Computed values

- rhombohedral Al4C3 in R-3m, at 4 GPa: PET-OMat-S (machine-learned potential) direction-averaged lattice contribution to the thermal conductivity at 300 K 26.89 W/m·K, κ_lat ⊥ c at 300 K 29.13 W/m·K, lattice thermal conductivity κ_L along c at 300 K 22.41 W/m·K, average κ_L at 300 K (isotopically pure) 26.95 W/m·K